Formula; System; Theory; Remark; Initial-state O 1s core-level binding energy shift relative to the O average in the defect-free film [eV]; Initial-state chemical shift of the O 1s XPS binding energy from the same atom's defect-free value [eV]
amorphous InGaZnO4 quenched at 3 K/ps; "O atom (bonded to 1 In, 1 Ga and 1 Zn; 3.03 Å from the defect) at interstitial H (charge -1; as H on metal; nearest metals Ga at 1.6 Å, Zn at 2.0 Å, Ga at 2.7 Å, Ga at 2.8 Å and Zn at 3.0 Å)"; DFT (r2SCAN); "not checked against measurements; a learned potential made the glass; usually not the lowest form at this charge; without the cell's charged background, about 0.2 eV higher per unit of positive charge; with the core hole its sign may differ"; -0.28; 0.08